First-principles data

## BaPdSb2 (Cmcm), (131) surface
RPBE results
adsorption energy of H by RPBE: 0.30 eV
adsorption energy of S by RPBE: -0.751 eV
adsorption energy of H less that of S by RPBE: 1.05 eV

## InPtCa (Pnma), (210)-oriented surface
RPBE results
adsorption energy of H by RPBE: -0.15 eV
adsorption energy of OH by RPBE: -0.83 eV
adsorption energy of H less that of OH by RPBE: 0.68 eV